Zn2SSe [P3m1], -1.5% axial strain in the [11-20] direction by HSE06@PBE → calculated Eg 2.34 eV
Fe3C2 [I4/mmm] by GGA-PBE → calculated Eg 0.00 eV
Al4TeSeP2 [Fmm2] by LDA → calculated Eg 0.00 eV
Sc2AlGaN4 [Pmmm] by PBE0 → calculated Eg 2.45 eV
ZnPbSSe [P3m1] by HSE06@PBE → calculated Eg 1.39 eV
Cd2ZnSTe2 [Imm2] by LDA → calculated Eg 0.54 eV
wurtzite aluminum monophosphide by B3PW91 → calculated Eg 3.30 eV; vs expt.: AlP (cubic, F-43m): band gap = 2.42 eV
MnSbS3 [R-3], -2.4% biaxial strain parallel to (0001) by HSE → calculated Eg 0.54 eV
SrSeS [Cc] by PBE0@PBE → calculated Eg 2.47 eV
SnSi5C6 [R3] by GW (G0W0@PBEsol) → calculated Eg 3.16 eV
MgZnO2 [P3m1] by LDA (VWN) → calculated Eg 1.75 eV; vs expt.: Mg0.5Zn0.5O (alloy): band gap = 4.5 eV (film, metastable solid solution)
Pb2HfTiO6 [Pmm2], -1% biaxial strain parallel to (001) by HSE → calculated Eg 3.62 eV